Relaxed structures from a DFT study of In on P's site in InP (F-43m)

They can include metastable forms and reference structures, such as a clean host or a free molecule. Learned potentials proposed many of the starting structures, and made any amorphous part.

A periodic cell (In109P107, charge -2), relaxed in HSE06:
216
Lattice="0 0 17.7201 0 17.7203 0 -17.7203 0 0" pbc="T T T"
In -11.821 -0.001 0.001
In -2.95 2.924 0.003
In -14.729 2.991 0.006
In 0 5.898 0.001
In -2.952 8.868 0.001
In -5.945 11.776 0.006
In -0.001 11.838 -0.001
In -14.791 14.768 -0.001
In -8.851 14.767 0.001
In -5.878 17.717 0.004
P -16.183 1.537 1.46
P -10.336 1.476 1.477
P -4.484 1.531 1.497
P -1.476 4.423 1.477
P -13.258 4.463 1.483
P -7.414 4.461 1.471
P -16.244 7.384 1.477
P -10.337 7.384 1.477
P -4.43 7.383 1.477
P -13.261 10.307 1.47
P -7.416 10.304 1.483
P -1.477 10.345 1.476
P -16.19 13.237 1.492
P -4.491 13.23 1.46
P -10.337 13.291 1.477
P -13.298 16.245 1.476
P -7.377 16.243 1.477
In -1.483 16.249 1.472
In -5.942 2.988 2.946
In -14.734 11.781 2.945
In -14.791 0.001 2.952
In -8.851 -0.001 2.953
In -3.002 0.049 3.013
In -0.001 2.929 2.952
In -11.812 2.954 2.957
In -14.767 5.909 2.957
In -8.872 5.918 2.957
In -2.953 5.898 2.953
In -11.803 8.85 2.957
In -5.907 8.859 2.957
In -0.001 8.87 2.952
In -8.862 11.814 2.957
In -2.954 11.837 2.952
In -17.674 14.72 3.002
In -11.823 14.768 2.952
In -5.882 14.768 2.953
P -13.288 1.477 4.429
P -7.391 1.485 4.439
P -16.244 4.432 4.429
P -10.338 4.434 4.435
P -4.439 4.437 4.439
P -13.286 7.383 4.435
P -7.388 7.384 4.435
P -1.477 7.384 4.43
P -16.236 10.331 4.437
P -10.337 10.333 4.435
P -4.43 10.334 4.43
P -13.285 13.283 4.438
P -7.386 13.291 4.429
P -10.337 16.244 4.43
P -1.493 1.537 4.49
P -1.462 13.235 4.485
P -16.189 16.229 4.484
P -4.49 16.26 4.49
In -11.812 0.004 5.907
In -0.001 0.001 5.882
In -14.77 2.95 5.903
In -8.863 2.956 5.909
In -2.948 2.991 5.945
In -17.717 5.908 5.906
In -11.815 5.906 5.909
In -5.909 5.91 5.909
In -14.766 8.858 5.908
In -8.859 8.862 5.909
In -2.957 8.859 5.907
In -11.812 11.812 5.908
In -5.904 11.817 5.904
In -0.008 11.78 5.94
In -14.734 14.776 5.94
In -8.862 14.764 5.907
In -2.954 14.768 5.883
In -5.945 17.715 5.945
P -16.244 1.477 7.386
P -10.338 1.482 7.388
P -4.438 1.485 7.392
P -13.291 4.43 7.383
P -7.386 4.433 7.387
P -1.47 4.463 7.416
P -16.239 7.384 7.387
P -10.337 7.384 7.385
P -4.435 7.384 7.388
P -13.288 10.335 7.385
P -7.384 10.337 7.383
P -1.483 10.307 7.413
P -16.236 13.283 7.389
P -10.337 13.285 7.387
P -4.43 13.291 7.386
P -13.26 16.25 7.413
P -7.416 16.237 7.416
P -1.477 16.244 7.376
In -14.767 0.004 8.861
In -8.872 0.005 8.873
In -2.952 -0.001 8.852
In -17.717 2.954 8.862
In -11.815 2.956 8.859
In -5.909 2.955 8.864
In -14.765 5.906 8.858
In -8.86 5.907 8.861
In -2.959 5.919 8.873
In -17.717 8.85 8.871
In -11.814 8.86 8.86
In -5.91 8.862 8.859
In -14.766 11.812 8.862
In -8.859 11.811 8.858
In -2.957 11.813 8.861
In -11.803 14.764 8.871
In -5.907 14.764 8.862
In -0.001 14.768 8.851
P -13.286 1.482 10.336
P -7.386 1.481 10.339
P -1.476 1.476 10.337
P -16.238 4.434 10.336
P -10.336 4.431 10.337
P -4.434 4.433 10.339
P -13.288 7.384 10.337
P -7.385 7.383 10.337
P -1.476 7.384 10.336
P -16.239 10.333 10.337
P -10.337 10.335 10.337
P -4.435 10.333 10.336
P -13.286 13.285 10.337
P -7.388 13.285 10.336
P -1.477 13.291 10.336
P -16.244 16.243 10.336
P -10.337 16.243 10.336
P -4.43 16.243 10.337
In -11.8 0.005 11.802
In -5.905 0.003 11.814
In 0 -0.001 11.822
In -14.765 2.956 11.81
In -8.858 2.956 11.816
In -2.956 2.952 11.815
In -17.717 5.918 11.802
In -11.813 5.907 11.813
In -5.909 5.905 11.816
In -2.959 8.847 11.801
In -14.765 8.862 11.814
In -8.86 8.86 11.813
In -17.717 11.814 11.812
In -11.815 11.811 11.814
In -5.909 11.811 11.81
In -14.767 14.764 11.812
In -8.872 14.763 11.802
In -2.952 14.767 11.822
P -16.235 1.485 13.283
P -10.335 1.481 13.287
P -4.427 1.473 13.291
P -13.288 4.433 13.288
P -7.382 4.428 13.292
P -1.481 4.46 13.26
P -16.238 7.384 13.286
P -10.336 7.383 13.289
P -4.434 7.381 13.287
P -13.291 10.337 13.29
P -7.386 10.334 13.288
P -1.47 10.304 13.257
P -16.244 13.291 13.288
P -10.338 13.285 13.286
P -4.439 13.282 13.283
P -13.258 16.237 13.257
P -7.414 16.249 13.26
P -1.476 16.243 13.297
In -0.007 2.988 14.733
In -2.948 11.775 14.728
In -5.941 14.774 14.733
In -14.729 17.715 14.729
In -8.859 0.003 14.768
In -5.902 2.948 14.772
In -11.81 2.955 14.765
In -14.765 5.91 14.764
In -8.858 5.905 14.764
In -2.956 5.906 14.768
In -17.717 8.859 14.766
In -11.815 8.862 14.764
In -5.909 8.856 14.765
In -14.77 11.817 14.77
In -8.863 11.811 14.764
In -11.812 14.764 14.766
In -0.001 14.768 14.791
In -2.95 17.717 14.796
P -13.282 1.485 16.235
P -7.382 1.474 16.246
P -1.456 1.53 16.19
P -16.235 4.437 16.235
P -10.335 4.433 16.239
P -4.427 4.429 16.247
P -13.286 7.384 16.238
P -7.386 7.381 16.239
P -1.476 7.383 16.244
P -16.244 10.334 16.244
P -10.337 10.333 16.238
P -4.438 10.329 16.235
P -1.493 13.23 16.182
P -13.288 13.291 16.244
P -7.391 13.281 16.235
P -10.336 16.243 16.244
P -4.483 16.223 16.19
P -16.183 16.26 16.183
In -17.661 0.048 17.672
In -8.859 2.952 17.717
In -11.8 5.919 17.715
In -5.905 5.906 17.717
In -8.872 8.847 17.715
In -14.767 8.859 17.716
In -11.812 11.813 17.716
In -3.001 14.707 17.671

A periodic cell (In109P107, charge -1, net moment 1 μB), relaxed in HSE06:
216
Lattice="0 0 17.7201 0 17.7203 0 -17.7203 0 0" pbc="T T T"
In -5.891 0 0.001
In -14.753 2.969 0.01
In -2.977 2.962 0.013
In -0.003 5.907 0.003
In -2.953 8.867 -0.001
In -17.715 11.821 0.002
In -11.811 11.813 -0.001
In -5.917 11.802 0.005
In -14.776 14.748 0.021
In -8.852 14.767 0
In -11.817 17.716 0.004
P -4.433 13.281 1.438
P -16.225 1.501 1.494
P -10.337 1.476 1.477
P -4.501 1.55 1.488
P -13.278 4.442 1.484
P -1.48 4.433 1.48
P -7.417 4.463 1.47
P -16.243 7.384 1.477
P -10.338 7.382 1.473
P -4.431 7.386 1.476
P -13.257 10.304 1.47
P -7.397 10.324 1.476
P -1.475 10.34 1.475
P -16.179 13.216 1.496
P -10.334 13.291 1.476
P -13.293 16.24 1.481
P -7.377 16.246 1.475
In -1.504 16.208 1.514
In -2.942 11.844 2.944
In -5.864 14.783 2.938
In -8.852 0.001 2.953
In -2.972 0.157 3.002
In -11.811 2.952 2.958
In -5.954 3.001 2.957
In -0.012 2.959 2.973
In -14.763 5.914 2.958
In -8.873 5.922 2.958
In -2.958 5.909 2.958
In -11.795 8.851 2.958
In -5.904 8.867 2.955
In 0.002 8.867 2.954
In -14.721 11.765 2.958
In -8.85 11.821 2.954
In -17.617 14.704 3.017
In -11.814 14.762 2.958
In -14.776 17.699 2.972
P -13.289 1.477 4.43
P -7.39 1.484 4.438
P -16.237 4.44 4.434
P -10.337 4.433 4.434
P -4.441 4.443 4.441
P -13.281 7.384 4.435
P -7.386 7.39 4.431
P -1.476 7.386 4.431
P -16.234 10.326 4.441
P -10.327 10.339 4.43
P -4.422 10.347 4.42
P -13.279 13.28 4.441
P -7.365 13.304 4.416
P -10.334 16.244 4.429
P -4.436 16.283 4.442
P -1.477 1.564 4.521
P -1.449 13.247 4.474
P -16.179 16.225 4.504
In -17.715 -0.001 5.9
In -11.811 0.001 5.907
In -14.767 2.952 5.909
In -8.864 2.955 5.911
In -17.717 5.914 5.91
In -11.813 5.905 5.911
In -5.913 5.917 5.91
In -14.76 8.855 5.913
In -8.857 8.865 5.909
In -2.956 8.867 5.903
In -11.802 11.811 5.91
In -5.899 11.822 5.898
In 0 11.782 5.938
In -8.85 14.766 5.899
In -2.942 14.777 5.877
In -5.918 17.716 5.92
In -2.961 3.009 5.963
In -14.721 14.762 5.955
P -16.24 1.479 7.391
P -10.34 1.481 7.387
P -4.44 1.486 7.393
P -13.289 4.429 7.386
P -7.387 4.435 7.385
P -1.468 4.468 7.421
P -16.236 7.382 7.39
P -10.335 7.385 7.384
P -4.434 7.391 7.383
P -13.283 10.335 7.385
P -7.379 10.343 7.377
P -1.479 10.312 7.408
P -16.233 13.279 7.395
P -10.327 13.29 7.381
P -4.422 13.3 7.374
P -13.257 16.25 7.416
P -7.398 16.244 7.397
P -1.475 16.245 7.381
In -14.763 0.003 8.864
In -8.868 0.003 8.864
In -2.953 0.001 8.854
In -17.717 2.956 8.864
In -11.816 2.954 8.863
In -5.915 2.957 8.864
In -14.764 5.903 8.864
In -8.862 5.908 8.861
In -2.961 5.926 8.873
In -17.716 8.85 8.87
In -11.812 8.859 8.862
In -5.91 8.865 8.856
In -14.76 11.807 8.865
In -8.857 11.812 8.855
In -2.956 11.817 8.854
In -11.795 14.762 8.869
In -5.905 14.765 8.854
In 0.002 14.766 8.853
P -13.289 1.479 10.343
P -7.393 1.482 10.337
P -1.477 1.478 10.336
P -16.239 4.43 10.342
P -10.339 4.431 10.338
P -4.438 4.437 10.335
P -13.288 7.382 10.339
P -7.385 7.386 10.335
P -1.474 7.381 10.339
P -16.236 10.33 10.338
P -10.335 10.336 10.335
P -4.434 10.337 10.33
P -13.28 13.285 10.336
P -7.386 13.289 10.33
P -1.476 13.289 10.334
P -16.242 16.243 10.336
P -10.338 16.247 10.338
P -4.431 16.245 10.334
In -11.81 0.002 11.812
In -5.913 0.002 11.805
In -14.767 2.951 11.817
In -8.866 2.954 11.817
In -2.96 2.956 11.805
In -17.717 5.913 11.807
In -11.815 5.905 11.816
In -5.914 5.907 11.814
In -2.961 8.848 11.795
In -14.764 8.857 11.817
In -8.862 8.859 11.812
In -17.717 11.81 11.806
In -11.812 11.809 11.815
In -5.913 11.81 11.803
In -14.763 14.762 11.805
In -8.873 14.762 11.798
In -2.958 14.762 11.811
In -0.003 17.718 11.813
P -16.245 1.476 13.292
P -10.342 1.479 13.293
P -4.438 1.483 13.278
P -13.291 4.428 13.292
P -7.389 4.43 13.29
P -1.488 4.451 13.269
P -16.239 7.378 13.291
P -10.339 7.382 13.289
P -4.438 7.385 13.284
P -13.289 10.334 13.291
P -7.387 10.336 13.285
P -1.468 10.3 13.252
P -16.236 13.285 13.28
P -10.337 13.286 13.287
P -4.441 13.28 13.277
P -13.278 16.236 13.277
P -1.48 16.241 13.287
P -7.417 16.251 13.257
In -0.007 2.985 14.735
In -2.96 11.758 14.712
In -5.954 14.763 14.719
In -8.862 0.002 14.767
In -11.819 2.95 14.77
In -5.911 2.953 14.767
In -14.767 5.903 14.769
In -8.866 5.904 14.766
In -2.96 5.915 14.764
In -17.717 8.857 14.765
In -11.815 8.857 14.766
In -5.915 8.857 14.764
In -14.767 11.811 14.768
In -8.864 11.809 14.765
In -0.011 14.747 14.76
In -11.81 14.762 14.768
In -14.752 17.711 14.75
In -2.977 17.708 14.757
P -13.295 1.473 16.247
P -7.385 1.476 16.244
P -1.511 1.531 16.189
P -16.245 4.428 16.244
P -10.342 4.427 16.241
P -4.438 4.442 16.237
P -13.289 7.378 16.241
P -7.392 7.384 16.238
P -1.477 7.384 16.242
P -16.24 10.33 16.241
P -10.339 10.333 16.239
P -4.439 10.328 16.235
P -1.476 13.2 16.156
P -13.289 13.29 16.243
P -7.39 13.282 16.236
P -16.223 16.225 16.217
P -10.337 16.243 16.244
P -4.501 16.233 16.17
In -17.645 0.127 17.589
In -2.97 14.721 17.56
In -8.862 2.953 17.718
In -11.81 5.908 17.718
In -5.913 5.915 17.718
In -14.763 8.856 17.718
In -8.867 8.857 17.717

A periodic cell (In109P107, net moment 2 μB), relaxed in HSE06:
216
Lattice="0 0 17.7201 0 17.7203 0 -17.7203 0 0" pbc="T T T"
In -5.911 0.003 0.003
In -8.86 2.952 0.005
In -3.007 3.006 0.007
In -11.813 5.908 0.004
In -5.918 5.919 0.006
In -0.003 5.911 0.003
In -8.844 8.843 0.008
In -14.759 8.86 0.008
In -2.951 8.86 0.004
In -17.695 11.818 0.014
In -11.758 11.758 0.017
In -5.908 11.813 0.004
In -8.86 14.759 0.008
In -11.817 17.695 0.014
In -0.16 0.159 0.058
In -14.654 14.657 0.101
P -16.241 1.493 1.497
P -10.338 1.473 1.475
P -4.434 1.479 1.48
P -13.29 4.429 1.477
P -7.383 4.429 1.479
P -1.48 4.434 1.48
P -16.243 7.383 1.479
P -10.33 7.376 1.482
P -4.429 7.383 1.479
P -13.275 10.318 1.492
P -7.376 10.329 1.482
P -1.473 10.339 1.475
P -16.212 13.223 1.543
P -10.318 13.275 1.492
P -4.429 13.29 1.477
P -13.221 16.213 1.545
P -7.383 16.242 1.479
P -1.494 16.24 1.497
In -17.695 14.755 2.947
In -14.755 17.695 2.947
In -8.86 0 2.955
In -2.971 0 2.972
In -11.814 2.948 2.953
In -5.91 2.954 2.958
In 0 2.971 2.972
In -14.763 5.908 2.955
In -8.858 5.901 2.959
In -2.954 5.91 2.958
In -11.803 8.846 2.965
In -5.901 8.858 2.959
In 0 8.86 2.955
In -14.752 11.762 3.005
In -8.846 11.803 2.965
In -2.948 11.814 2.953
In -11.761 14.751 3.005
In -5.908 14.763 2.955
P -13.293 1.472 4.427
P -7.385 1.478 4.431
P -1.477 1.477 4.432
P -16.239 4.441 4.441
P -10.337 4.425 4.43
P -4.431 4.431 4.429
P -13.286 7.375 4.438
P -7.381 7.381 4.432
P -1.478 7.385 4.43
P -10.33 10.33 4.437
P -4.425 10.337 4.43
P -13.275 13.275 4.448
P -7.376 13.286 4.438
P -1.472 13.293 4.427
P -16.239 16.239 4.433
P -4.441 16.238 4.441
P -16.246 10.305 4.462
P -10.304 16.247 4.463
In -11.813 0 5.906
In -5.913 0.003 5.908
In -14.763 2.951 5.906
In -8.861 2.953 5.907
In -2.956 2.956 5.904
In -11.809 5.901 5.91
In -5.906 5.906 5.908
In -0.003 5.913 5.908
In -14.76 8.844 5.923
In -8.856 8.855 5.912
In -2.953 8.861 5.907
In -11.803 11.803 5.921
In -5.901 11.809 5.909
In 0 11.812 5.906
In -14.76 14.76 5.906
In -8.844 14.76 5.923
In -2.951 14.763 5.906
In -17.718 17.718 5.904
P -16.244 1.477 7.381
P -10.338 1.478 7.382
P -4.435 1.482 7.377
P -13.289 4.428 7.384
P -7.385 4.431 7.382
P -1.482 4.435 7.377
P -16.247 7.381 7.386
P -10.336 7.381 7.386
P -4.431 7.385 7.382
P -13.286 10.33 7.392
P -7.381 10.336 7.386
P -1.478 10.337 7.382
P -16.242 13.288 7.384
P -10.33 13.285 7.391
P -4.428 13.289 7.384
P -13.288 16.242 7.384
P -7.381 16.247 7.386
P -1.478 16.244 7.381
In -2.959 0.004 8.848
In -0.004 2.959 8.848
In -14.762 5.917 8.849
In -5.918 14.762 8.849
In -14.765 0.002 8.856
In -8.859 0.003 8.854
In -11.81 2.954 8.857
In -5.91 2.956 8.857
In -8.86 5.906 8.86
In -2.956 5.91 8.857
In -11.809 8.857 8.866
In -5.906 8.86 8.86
In -0.003 8.859 8.854
In -14.763 11.813 8.859
In -8.858 11.809 8.866
In -2.954 11.81 8.857
In -11.813 14.763 8.859
In -0.002 14.765 8.856
P -13.288 1.479 10.334
P -7.39 1.482 10.331
P -1.488 1.488 10.32
P -10.339 4.431 10.335
P -4.435 4.435 10.332
P -16.256 4.459 10.308
P -13.289 7.383 10.338
P -7.385 7.385 10.335
P -1.482 7.39 10.331
P -16.238 10.326 10.326
P -10.337 10.337 10.341
P -4.431 10.338 10.335
P -13.291 13.29 10.339
P -7.383 13.288 10.337
P -1.479 13.287 10.333
P -16.245 16.245 10.33
P -10.326 16.238 10.326
P -4.459 16.256 10.308
In -11.794 0 11.796
In -5.92 0.004 11.807
In -0.009 0.008 11.784
In -14.761 3.004 11.763
In -8.863 2.956 11.81
In -2.96 2.96 11.807
In -11.81 5.91 11.812
In -5.91 5.91 11.81
In -0.004 5.919 11.807
In -14.763 8.86 11.815
In -8.86 8.86 11.814
In -2.957 8.863 11.81
In -11.814 11.814 11.818
In -5.91 11.81 11.812
In -0.001 11.794 11.796
In -14.772 14.771 11.809
In -8.86 14.763 11.815
In -3.005 14.76 11.763
P -16.274 1.555 13.213
P -1.556 16.274 13.212
P -10.335 1.477 13.29
P -4.448 1.489 13.278
P -13.287 4.434 13.288
P -7.39 4.435 13.284
P -1.489 4.448 13.278
P -16.244 7.386 13.289
P -10.337 7.385 13.288
P -4.435 7.39 13.284
P -13.292 10.338 13.293
P -7.385 10.337 13.288
P -1.477 10.335 13.29
P -16.239 13.269 13.274
P -10.338 13.292 13.293
P -4.434 13.287 13.288
P -13.268 16.238 13.274
P -7.386 16.244 13.289
In -14.696 0.161 14.609
In -0.162 14.698 14.61
In -2.984 0.01 14.758
In -11.793 2.973 14.766
In -5.92 2.96 14.763
In -0.01 2.984 14.758
In -14.765 5.911 14.765
In -8.859 5.913 14.764
In -2.96 5.919 14.763
In -17.718 8.862 14.769
In -11.812 8.86 14.767
In -5.913 8.859 14.764
In -14.754 11.817 14.792
In -8.86 11.811 14.767
In -2.973 11.793 14.766
In -11.816 14.753 14.792
In -5.911 14.765 14.765
In -8.862 17.718 14.769
P -7.386 1.478 16.243
P -1.56 1.56 16.213
P -16.245 4.437 16.242
P -10.325 4.441 16.249
P -4.46 4.46 16.231
P -13.288 7.383 16.245
P -7.381 7.381 16.24
P -1.478 7.386 16.243
P -16.239 10.333 16.248
P -10.302 10.302 16.24
P -4.441 10.325 16.249
P -7.383 13.288 16.245
P -1.496 13.267 16.25
P -10.333 16.239 16.248
P -4.437 16.245 16.242
P -13.266 1.496 16.251
P -13.216 13.216 16.272
In -16.207 16.205 16.283
In -14.772 2.958 17.717
In -2.959 14.772 17.717

A periodic cell (In109P107, charge +2, net moment 2 μB), relaxed in HSE06:
216
Lattice="0 0 17.7201 0 17.7203 0 -17.7203 0 0" pbc="T T T"
In -5.915 0.007 0.006
In -14.786 3.008 0.015
In -8.849 2.956 0.007
In -3.011 3.012 0.02
In -11.809 5.919 0.007
In -5.917 5.922 0.007
In -0.011 5.926 0.012
In -14.759 8.851 0.007
In -8.845 8.851 0.008
In -2.954 8.86 0.003
In -11.756 11.756 0.021
In -5.905 11.813 0.003
In -8.841 14.754 0.012
In -11.763 17.698 0.015
In -0.188 0.278 0.194
In -14.499 14.566 0.201
P -16.219 1.548 1.55
P -10.329 1.484 1.484
P -4.438 1.482 1.481
P -13.281 4.44 1.485
P -7.382 4.435 1.481
P -1.484 4.443 1.484
P -16.242 7.386 1.481
P -10.33 7.385 1.482
P -4.431 7.39 1.478
P -13.283 10.327 1.482
P -7.376 10.337 1.478
P -1.473 10.342 1.474
P -16.247 13.266 1.501
P -10.324 13.283 1.484
P -4.422 13.294 1.473
P -7.38 16.245 1.481
P -1.489 16.242 1.491
P -13.224 16.263 1.546
In -8.85 0.002 2.96
In -2.983 0.018 2.983
In -11.809 2.957 2.961
In -5.913 2.962 2.964
In -0.021 3.013 3.013
In -14.763 5.918 2.96
In -8.858 5.908 2.961
In -2.963 5.92 2.962
In -11.803 8.853 2.965
In -5.905 8.862 2.958
In -0.002 8.861 2.954
In -14.748 11.778 2.989
In -8.847 11.804 2.963
In -2.952 11.815 2.952
In -11.756 14.746 3.011
In -17.709 14.778 2.976
In -5.905 14.764 2.953
In -14.767 17.719 2.992
P -13.284 1.482 4.438
P -7.384 1.481 4.435
P -1.481 1.483 4.439
P -10.336 4.43 4.434
P -4.433 4.436 4.432
P -13.284 7.383 4.436
P -7.382 7.385 4.431
P -1.478 7.39 4.43
P -16.248 10.325 4.442
P -10.33 10.334 4.433
P -4.426 10.341 4.426
P -13.283 13.284 4.44
P -7.376 13.289 4.43
P -1.473 13.293 4.425
P -16.241 16.245 4.448
P -4.438 16.239 4.439
P -16.232 4.457 4.456
P -10.31 16.253 4.455
In -11.807 0.003 5.914
In -5.912 0.006 5.912
In -0.006 0.007 5.916
In -14.763 2.959 5.914
In -8.861 2.957 5.912
In -2.965 2.963 5.913
In -11.809 5.906 5.912
In -5.91 5.91 5.91
In -0.008 5.922 5.917
In -14.76 8.854 5.913
In -8.857 8.857 5.91
In -2.958 8.862 5.905
In -11.803 11.802 5.914
In -5.905 11.808 5.905
In -0.002 11.812 5.906
In -14.759 14.76 5.916
In -8.845 14.759 5.916
In -2.954 14.764 5.906
P -16.244 1.481 7.382
P -10.337 1.479 7.389
P -4.437 1.482 7.384
P -13.287 4.429 7.389
P -7.385 4.432 7.385
P -1.482 4.436 7.381
P -16.24 7.382 7.384
P -10.335 7.382 7.385
P -4.432 7.385 7.382
P -13.284 10.331 7.384
P -7.382 10.336 7.382
P -1.478 10.336 7.377
P -16.242 13.285 7.38
P -10.33 13.285 7.382
P -4.431 13.289 7.377
P -13.285 16.243 7.382
P -7.385 16.246 7.384
P -1.481 16.245 7.38
In -14.763 0.004 8.843
In -2.961 0.003 8.849
In -0.007 2.958 8.848
In -0.008 8.85 8.844
In -14.763 11.807 8.849
In -2.963 11.805 8.847
In -11.809 14.76 8.848
In -5.917 14.76 8.845
In -0.011 14.755 8.841
In -8.856 0.005 8.856
In -11.81 2.957 8.861
In -5.913 2.957 8.861
In -14.762 5.911 8.855
In -8.86 5.906 8.86
In -2.962 5.908 8.858
In -11.809 8.855 8.861
In -5.91 8.857 8.857
In -8.858 11.806 8.859
P -13.295 1.472 10.34
P -7.389 1.479 10.338
P -1.485 1.486 10.326
P -16.259 4.442 10.324
P -10.339 4.428 10.339
P -4.435 4.431 10.336
P -13.287 7.378 10.338
P -7.385 7.382 10.335
P -1.482 7.385 10.331
P -16.232 10.311 10.309
P -10.336 10.333 10.336
P -4.433 10.335 10.331
P -13.281 13.282 10.327
P -7.382 13.286 10.331
P -1.484 13.283 10.324
P -16.247 16.241 10.31
P -10.327 16.229 10.327
P -4.456 16.255 10.31
In -11.78 0.005 11.779
In -5.914 0.004 11.808
In -14.763 2.992 11.774
In -8.862 2.956 11.81
In -2.961 2.958 11.809
In -11.81 5.906 11.81
In -5.913 5.906 11.809
In -0.007 5.919 11.809
In -14.763 8.852 11.808
In -8.861 8.855 11.81
In -2.965 8.854 11.804
In -11.809 11.806 11.809
In -5.913 11.803 11.805
In -0.021 11.754 11.753
In -3.012 14.747 11.754
In -14.786 14.752 11.759
In -8.849 14.76 11.81
In -0.016 17.702 11.76
P -16.219 13.217 13.219
P -1.546 16.265 13.221
P -16.298 1.502 13.265
P -10.341 1.471 13.296
P -4.438 1.483 13.284
P -13.295 4.426 13.295
P -7.389 4.429 13.288
P -1.485 4.44 13.281
P -16.244 7.385 13.285
P -10.337 7.378 13.288
P -4.437 7.383 13.285
P -13.284 10.328 13.284
P -7.384 10.332 13.285
P -1.481 10.328 13.284
P -10.329 13.283 13.283
P -4.438 13.286 13.284
P -13.273 16.19 13.273
P -7.382 16.243 13.286
In -14.478 0.298 14.469
In -0.188 14.573 14.488
In -2.982 11.784 14.749
In -8.844 0.004 14.763
In -2.99 -0.001 14.767
In -11.78 2.988 14.762
In -5.914 2.959 14.763
In -0.016 3.007 14.786
In -14.763 5.923 14.762
In -8.856 5.91 14.761
In -2.961 5.918 14.763
In -11.807 8.853 14.764
In -5.912 8.855 14.761
In -0.006 8.851 14.76
In -14.767 11.774 14.768
In -8.85 11.807 14.764
In -11.763 14.751 14.789
In -5.915 14.761 14.76
P -7.382 1.481 16.244
P -1.546 1.545 16.222
P -16.247 4.457 16.246
P -4.456 4.457 16.232
P -13.285 7.384 16.244
P -7.385 7.383 16.241
P -1.481 7.387 16.242
P -16.241 10.319 16.242
P -10.311 10.312 16.234
P -4.438 10.328 16.248
P -13.224 13.221 16.224
P -7.38 13.286 16.242
P -1.489 13.276 16.245
P -10.31 16.24 16.247
P -4.447 16.246 16.241
P -13.273 1.494 16.297
P -10.327 4.439 16.258
In -16.401 16.088 16.399
In -17.708 11.79 17.709
In -2.974 14.779 17.708
